First-principles data

With HSE06 hybrid DFT, we obtain for ordered In0.25Ga0.75As0.25Sb0.75 (space group Amm2) a strong optical absorption onset E_onset at 10 μm⁻¹ of 1.826 eV, an optical reflectivity at a wavelength of 589 nm of 41.18 %, a 589 nm refractive index of 4.326, a 193 nm refractive index of 1.085 and a k at 193 nm of 2.617.

In the lab, KNbO3 (Pm-3m) shows a = 4.02 Å (E2_1 (perovskite type), listed as cubic, diffraction) and a density of 4.634 g/cm³ (cubic perovskite, calculated from crystal structure). With HSE06 hybrid DFT, we obtain for cubic perovskite KNbO3 a lattice parameter along the a axis of 3.980 Å, a ρ_calc of 4.741 g/cm³, an average nearest-neighbor distance of 2.155 Å, a shortest center-to-vertex distance in the K coordination polyhedron of 2.814 Å and a longest K–neighbour distance in the first coordination sphere of 2.814 Å.

Calculations on TiFe6Ge4Si2 (space group P6/mmm) (uniaxial [1-100] strain of +1.5%) with HSEsol (remark: doubtful: the run may have ended in a false, metastable or unconverged electronic or spin state) yield a density of electronic states g(E) within roughly 0.4 eV on either side of the Fermi level of 0.326 states/eV per atom and a max. atomic spin moment ms of 2.655 Bohr magnetons.

Calculations on RbKSnCl6 (space group I-4) with r2SCAN meta-GGA yield an elastic stiffness c33 of 17.59 GPa, an elastic stiffness c44 of 5.45 GPa, a Poisson's ratio (Voigt–Reuss–Hill average) of 0.323, a polycrystalline longitudinal sound velocity of 2.685 km/s, a transverse elastic wave velocity in the polycrystal of 1.374 km/s and an elastic-constant Debye temperature TD of 149.6 K.

With DFT (PBEsol), we obtain for PtHgF6 (space group R-3) a CBM effective mass of 2.41 m0.

Calculations on Sc2AsBi (space group P4/mmm) with HSE06 hybrid DFT yield a ΔEf of -1.13 eV per atom.

With MACE-MPA-0 (machine-learned potential), we obtain for VGaO3 (space group P6_3/mmc) a lowest zone-center optical phonon frequency (negative if imaginary) of 96.68 cm-1.

With PET-OMAD-S (machine-learned potential), we obtain for RbInBiH (space group R3m) a GH of 10.80 GPa, an E_Hill of 27.39 GPa, an elastic stiffness c11 of 42.71 GPa, an elastic stiffness c12 of 19.08 GPa, an elastic stiffness c13 of 8.55 GPa and an elastic stiffness c33 of 27.47 GPa.

Calculations on anticotunnite Mg2Si (at a pressure of 8 GPa) with HSE06 hybrid DFT yield a density of electronic states g(E) within roughly 0.4 eV on either side of the Fermi level of 0.117 states/eV per atom.

With optB86b-vdW, we obtain for Hf2ReS3Se3 (space group Cm) a density of electronic states g(E) within roughly 0.2 eV on either side of the Fermi level of 0.230 states/eV per atom.

Calculations on BaSiSb2O8 (space group C2/m) with BEEF-vdW (remark: doubtful) yield a harmonic average of the effective mass of holes over crystal directions of 2.586 m0.

With DFT (PBEsol), we obtain for ordered KBr0.8I0.2 (space group C2/m) a cell volume per atom of 36.6 Å^3/atom.